First-principles data

Task: estimate the DFT-LDA result for tetragonal (P42/nmc) Hf0.5Zr0.5O2 with Be on 6.25% of the cation sites and compensating vacancies on 3.12% of the O sites (stress-free, one quasi-random Hf15Zr15Be2O62 cell) (remark: not checked against measurements).
Answer: shortest pseudocubic lattice parameter 5.009 Å, pseudocubic lattice parameter bpc, with apc ≤ bpc ≤ cpc 5.014 Å and longest edge of the pseudocubic cell 5.079 Å

Task: estimate the DFT (PBEsol) result for tetragonal ZrO₂:Y,Nb (P42/nmc, 6.25% Y and 6.25% Nb relative to all cations) (epitaxially strained to the (001) plane of the polar phase at 0% biaxial strain, in its own lowest-energy orientation, single Zr₂₈Y₂Nb₂O₆₄ SQS) (remark: not checked against measurements).
Answer: shortest pseudocubic lattice parameter 5.059 Å, pseudocubic lattice parameter bpc, with apc ≤ bpc ≤ cpc 5.074 Å and longest edge of the pseudocubic cell 5.262 Å

Q: What does DFT (PBEsol) give for antipolar Pbca Hf₀.₅Zr₀.₅O₂ co-doped with 12.5% La and 6.25% Ge on the cation sublattice and charge-compensated by 3.12% vacancies on the O sublattice (σ = 0, single SQS configuration, Hf₁₃Zr₁₃La₄Ge₂O₆₂) (remark: not checked against measurements)?
A: The shortest pseudocubic lattice parameter is 5.086 Å, the pseudocubic lattice parameter bpc, with apc ≤ bpc ≤ cpc is 5.138 Å and the longest edge of the pseudocubic cell is 5.254 Å.

Q: What does DFT (PBEsol) give for the antipolar Pbca phase of Hf₀.₅Zr₀.₅O₂ with Co substituted on 3.12% of the cation sites and 1.56% of the O sites vacant for charge compensation (σ = 0, single SQS configuration, Zr₁₆Hf₁₅CoO₆₃) (remark: not checked against measurements)?
A: The shortest pseudocubic lattice parameter is 5.003 Å, the pseudocubic lattice parameter bpc, with apc ≤ bpc ≤ cpc is 5.067 Å and the longest edge of the pseudocubic cell is 5.227 Å.

Task: estimate the DFT-LDA result for ZrO₂ + 6.25 at.% Ti (cation basis), orthorhombic Pbca, antipolar (epitaxially strained to the (111) plane of the polar phase at -3% biaxial strain, in its own lowest-energy orientation, single Zr₃₀Ti₂O₆₄ SQS) (remark: not checked against measurements).
Answer: shortest pseudocubic lattice parameter 4.927 Å, pseudocubic lattice parameter bpc, with apc ≤ bpc ≤ cpc 4.958 Å and longest edge of the pseudocubic cell 5.136 Å

Task: estimate the r²SCAN+rVV10 result for tetragonal ZrO₂:Y,Ta (P42/nmc, 3.12% Y and 3.12% Ta relative to all cations) (σ = 0, single SQS configuration, Zr₃₀YTaO₆₄) (remark: not checked against measurements).
Answer: shortest pseudocubic lattice parameter 5.084 Å, pseudocubic lattice parameter bpc, with apc ≤ bpc ≤ cpc 5.088 Å and longest edge of the pseudocubic cell 5.206 Å

Task: estimate the r2SCAN meta-GGA result for magnesium-doped HfO₂, monoclinic P21/c polymorph, 3.12% cation-site substitution, 1.56% of O sites vacant as compensation (epitaxially strained to the (001) plane of the polar phase at 0% biaxial strain, in its own lowest-energy orientation, single Hf₃₁MgO₆₃ SQS) (remark: not checked against measurements).
Answer: shortest pseudocubic lattice parameter 5.028 Å, pseudocubic lattice parameter bpc, with apc ≤ bpc ≤ cpc 5.239 Å and longest edge of the pseudocubic cell 5.277 Å

Task: estimate the r²SCAN+rVV10 result for cobalt-doped ZrO₂, monoclinic P21/c polymorph, 6.25% cation-site substitution, 3.12% of O sites vacant as compensation (σ = 0, single SQS configuration, Zr₃₀Co₂O₆₂) (remark: not checked against measurements).
Answer: shortest pseudocubic lattice parameter 5.141 Å, pseudocubic lattice parameter bpc, with apc ≤ bpc ≤ cpc 5.201 Å and longest edge of the pseudocubic cell 5.301 Å

Task: estimate the r²SCAN+rVV10 result for non-polar orthorhombic (Pbcn) HfO2 with Si on 6.25% of the cation sites (clamped to the polar phase's (001) plane at 0% biaxial strain, in its own lowest orientation, one quasi-random Hf30Si2O64 cell) (remark: not checked against measurements).
Answer: shortest pseudocubic lattice parameter 4.988 Å, pseudocubic lattice parameter bpc, with apc ≤ bpc ≤ cpc 5.270 Å and longest edge of the pseudocubic cell 5.513 Å

Q: What does DFT-LDA give for ZrO₂:Zn,Mo (3.12 and 3.12 cat%, respectively) in the monoclinic P21/c phase (σ = 0, single SQS configuration, Zr₃₀ZnMoO₆₄) (remark: not checked against measurements)?
A: The shortest pseudocubic lattice parameter is 5.073 Å, the pseudocubic lattice parameter bpc, with apc ≤ bpc ≤ cpc is 5.169 Å and the longest edge of the pseudocubic cell is 5.229 Å.

Q: What does r²SCAN+rVV10 give for gallium-doped Hf₀.₅Zr₀.₅O₂, monoclinic P21/c polymorph, 6.25% cation-site substitution, 1.56% of O sites vacant as compensation (epitaxially strained to the (111) plane of the polar phase at -2% biaxial strain, in its own lowest-energy orientation, single Hf₁₅Zr₁₅Ga₂O₆₃ SQS) (remark: not checked against measurements; the monoclinic phase is strongly distorted)?
A: The shortest pseudocubic lattice parameter is 5.032 Å, the pseudocubic lattice parameter bpc, with apc ≤ bpc ≤ cpc is 5.150 Å and the longest edge of the pseudocubic cell is 5.319 Å.

Task: estimate the r2SCAN meta-GGA result for non-polar orthorhombic (Pbcn) Hf₀.₅Zr₀.₅O₂ with Mo on 12.5% of the cation sites and charge-compensating vacancies on 6.25% of the cation sites (σ = 0, single SQS configuration, Zr₁₄Hf₁₂Mo₄O₆₄) (remark: not checked against measurements).
Answer: shortest pseudocubic lattice parameter 4.995 Å, pseudocubic lattice parameter bpc, with apc ≤ bpc ≤ cpc 5.128 Å and longest edge of the pseudocubic cell 5.466 Å

Q: What does r²SCAN+rVV10 give for ZrO₂:Mg,W (3.12 and 3.12 cat%, respectively) in the monoclinic P21/c phase (σ = 0, single SQS configuration, Zr₃₀MgWO₆₄) (remark: not checked against measurements)?
A: The shortest pseudocubic lattice parameter is 5.118 Å, the pseudocubic lattice parameter bpc, with apc ≤ bpc ≤ cpc is 5.217 Å and the longest edge of the pseudocubic cell is 5.281 Å.

Q: What does r2SCAN meta-GGA give for monoclinic (P21/c) ZrO2 with La on 12.5% of the cation sites and compensating vacancies on 3.12% of the O sites, with the dopants filling adjacent cation planes in turn, normal to the polar phase's a axis (fully relaxed Zr₂₈La₄O₆₂ supercell) (remark: not checked against measurements)?
A: The shortest pseudocubic lattice parameter is 5.228 Å, the pseudocubic lattice parameter bpc, with apc ≤ bpc ≤ cpc is 5.238 Å and the longest edge of the pseudocubic cell is 5.392 Å.

Task: estimate the r²SCAN+rVV10 result for lutetium-doped Hf₀.₅Zr₀.₅O₂, monoclinic P21/c polymorph, 18.8% cation-site substitution, 4.69% of O sites vacant as compensation (σ = 0, single SQS configuration, Hf₁₃Zr₁₃Lu₆O₆₁) (remark: not checked against measurements; the monoclinic phase is strongly distorted).
Answer: shortest pseudocubic lattice parameter 5.174 Å, pseudocubic lattice parameter bpc, with apc ≤ bpc ≤ cpc 5.182 Å and longest edge of the pseudocubic cell 5.315 Å

Q: What does r2SCAN meta-GGA give for the P21/c monoclinic phase of Hf₀.₅Zr₀.₅O₂ with Ce dopants occupying 6.25% of cation sites (epitaxially strained to the (111) plane of the polar phase at +1% biaxial strain, in its own lowest-energy orientation, single Hf₁₅Zr₁₅Ce₂O₆₄ SQS) (remark: not checked against measurements)?
A: The shortest pseudocubic lattice parameter is 4.976 Å, the pseudocubic lattice parameter bpc, with apc ≤ bpc ≤ cpc is 5.126 Å and the longest edge of the pseudocubic cell is 5.332 Å.

Q: What does DFT (PBEsol) give for HfO₂:Y,Ta (6.25 and 6.25 cat%, respectively) in the monoclinic P21/c phase (epitaxially strained to the (001) plane of the polar phase at +2% biaxial strain, in its own lowest-energy orientation, single Hf₂₈Y₂Ta₂O₆₄ SQS) (remark: not checked against measurements)?
A: The shortest pseudocubic lattice parameter is 5.124 Å, the pseudocubic lattice parameter bpc, with apc ≤ bpc ≤ cpc is 5.130 Å and the longest edge of the pseudocubic cell is 5.340 Å.

Q: What does r²SCAN+rVV10 give for tetragonal P42/nmc Hf₀.₅Zr₀.₅O₂ with Mg substituting 3.12% of the cation sites and charge-compensating vacancies on 1.56% of the O sites (epitaxially strained to the (111) plane of the polar phase at 0% biaxial strain, in its own lowest-energy orientation, single Zr₁₆Hf₁₅MgO₆₃ SQS) (remark: not checked against measurements)?
A: The shortest pseudocubic lattice parameter is 5.062 Å, the pseudocubic lattice parameter bpc, with apc ≤ bpc ≤ cpc is 5.065 Å and the longest edge of the pseudocubic cell is 5.181 Å.

Task: estimate the r2SCAN meta-GGA result for tetragonal (P42/nmc) HfO2 with La on 6.25% of the cation sites and Mo on 3.12% of the cation sites (stress-free, one quasi-random Hf29La2MoO64 cell) (remark: not checked against measurements; the tetragonal cell is distorted, and is tetragonal only on average).
Answer: shortest pseudocubic lattice parameter 5.115 Å, pseudocubic lattice parameter bpc, with apc ≤ bpc ≤ cpc 5.127 Å and longest edge of the pseudocubic cell 5.229 Å

Task: estimate the DFT-LDA result for La,Ge-codoped t-ZrO₂ (P42/nmc) with 12.5% La and 6.25% Ge on the cation sublattice and 3.12% of O sites vacant for charge compensation (σ = 0, single SQS configuration, Zr₂₆La₄Ge₂O₆₂) (remark: not checked against measurements; the tetragonal cell is distorted, and is tetragonal only on average).
Answer: shortest pseudocubic lattice parameter 5.088 Å, pseudocubic lattice parameter bpc, with apc ≤ bpc ≤ cpc 5.129 Å and longest edge of the pseudocubic cell 5.139 Å

Q: What does DFT (PBEsol) give for scandium-doped HfO₂, monoclinic P21/c polymorph, 6.25% cation-site substitution, 1.56% of O sites vacant as compensation (epitaxially strained to the (111) plane of the polar phase at +2% biaxial strain, in its own lowest-energy orientation, single Hf₃₀Sc₂O₆₃ SQS) (remark: not checked against measurements)?
A: The shortest pseudocubic lattice parameter is 4.932 Å, the pseudocubic lattice parameter bpc, with apc ≤ bpc ≤ cpc is 5.098 Å and the longest edge of the pseudocubic cell is 5.293 Å.

Q: What does DFT (PBEsol) give for polar orthorhombic (Pca21) Hf0.5Zr0.5O2 with Gd on 6.25% of the cation sites and compensating vacancies on 1.56% of the O sites (clamped to the polar phase's (111) plane at -3% biaxial strain, in its own lowest orientation, one quasi-random Hf15Zr15Gd2O63 cell) (remark: not checked against measurements)?
A: The shortest pseudocubic lattice parameter is 5.018 Å, the pseudocubic lattice parameter bpc, with apc ≤ bpc ≤ cpc is 5.054 Å and the longest edge of the pseudocubic cell is 5.186 Å.

Q: What does DFT-LDA give for tetragonal (P42/nmc) HfO2 with Si on 3.12% of the cation sites and uncompensated vacancies on 1.56% of the O sites (stress-free, one quasi-random Hf31SiO63 cell) (remark: not checked against measurements)?
A: The shortest pseudocubic lattice parameter is 4.996 Å, the pseudocubic lattice parameter bpc, with apc ≤ bpc ≤ cpc is 4.997 Å and the longest edge of the pseudocubic cell is 5.077 Å.

Task: estimate the r2SCAN meta-GGA result for Lu,Ta co-doped antipolar orthorhombic Pbca ZrO₂ with 12.5% Lu and 12.5% Ta on the cation sites (σ = 0, single SQS configuration, Zr₂₄Lu₄Ta₄O₆₄) (remark: not checked against measurements).
Answer: shortest pseudocubic lattice parameter 5.042 Å, pseudocubic lattice parameter bpc, with apc ≤ bpc ≤ cpc 5.100 Å and longest edge of the pseudocubic cell 5.261 Å

Q: What does HSE06 hybrid DFT give for iron-doped HfO₂, monoclinic P21/c polymorph, 18.8% cation-site substitution, 4.69% of O sites vacant as compensation (σ = 0, single SQS configuration, Hf₂₆Fe₆O₆₁) (remark: not checked against measurements; an electronic state is unsure)?
A: The shortest pseudocubic lattice parameter is 5.120 Å, the pseudocubic lattice parameter bpc, with apc ≤ bpc ≤ cpc is 5.121 Å and the longest edge of the pseudocubic cell is 5.284 Å.

Q: What does r2SCAN meta-GGA give for strontium-doped Hf₀.₅Zr₀.₅O₂, monoclinic P21/c polymorph, 6.25% cation-site substitution, 3.12% of O sites vacant as compensation (epitaxially strained to the (001) plane of the polar phase at -2% biaxial strain, in its own lowest-energy orientation, single Hf₁₅Zr₁₅Sr₂O₆₂ SQS) (remark: not checked against measurements)?
A: The shortest pseudocubic lattice parameter is 4.957 Å, the pseudocubic lattice parameter bpc, with apc ≤ bpc ≤ cpc is 5.184 Å and the longest edge of the pseudocubic cell is 5.396 Å.

Q: What does DFT (PBEsol) give for tetragonal P42/nmc HfO₂ with Ba substituting 3.12% of the cation sites and charge-compensating vacancies on 1.56% of the O sites (epitaxially strained to the (111) plane of the polar phase at -3% biaxial strain, in its own lowest-energy orientation, single Hf₃₁BaO₆₃ SQS) (remark: not checked against measurements; the tetragonal cell is distorted, and is tetragonal only on average)?
A: The shortest pseudocubic lattice parameter is 5.058 Å, the pseudocubic lattice parameter bpc, with apc ≤ bpc ≤ cpc is 5.089 Å and the longest edge of the pseudocubic cell is 5.127 Å.

Q: What does DFT-LDA give for monoclinic (P21/c) HfO2 (clamped to the polar phase's (001) plane at +1% biaxial strain, in its own lowest orientation) (remark: not checked against measurements)?
A: The shortest pseudocubic lattice parameter is 5.027 Å, the pseudocubic lattice parameter bpc, with apc ≤ bpc ≤ cpc is 5.165 Å and the longest edge of the pseudocubic cell is 5.234 Å.

Task: estimate the DFT (PBEsol) result for ZrO₂:Ga,V (6.25 and 6.25 cat%, respectively) in the monoclinic P21/c phase (σ = 0, single SQS configuration, Zr₂₈Ga₂V₂O₆₄) (remark: not checked against measurements).
Answer: shortest pseudocubic lattice parameter 5.099 Å, pseudocubic lattice parameter bpc, with apc ≤ bpc ≤ cpc 5.149 Å and longest edge of the pseudocubic cell 5.322 Å

Q: What does r²SCAN+rVV10 give for La,Ta co-doped antipolar orthorhombic Pbca ZrO₂ with 12.5% La and 12.5% Ta on the cation sites (σ = 0, single SQS configuration, Zr₂₄La₄Ta₄O₆₄) (remark: not checked against measurements)?
A: The shortest pseudocubic lattice parameter is 5.097 Å, the pseudocubic lattice parameter bpc, with apc ≤ bpc ≤ cpc is 5.144 Å and the longest edge of the pseudocubic cell is 5.292 Å.

Task: estimate the r2SCAN meta-GGA result for tetragonal P42/nmc HfO₂ with Sc substituting 12.5% of the cation sites and charge-compensating vacancies on 3.12% of the O sites (epitaxially strained to the (001) plane of the polar phase at -2% biaxial strain, in its own lowest-energy orientation, single Hf₂₈Sc₄O₆₂ SQS) (remark: not checked against measurements; the tetragonal cell is distorted, and is tetragonal only on average).
Answer: shortest pseudocubic lattice parameter 4.940 Å, pseudocubic lattice parameter bpc, with apc ≤ bpc ≤ cpc 5.116 Å and longest edge of the pseudocubic cell 5.178 Å

Task: estimate the DFT-LDA result for tetragonal P42/nmc ZrO₂ co-doped with Y on 3.12% of cation sites and F on 1.56% of anion sites (σ = 0, single SQS configuration, Zr₃₁YO₆₃F) (remark: not checked against measurements).
Answer: shortest pseudocubic lattice parameter 5.040 Å, pseudocubic lattice parameter bpc, with apc ≤ bpc ≤ cpc 5.041 Å and longest edge of the pseudocubic cell 5.118 Å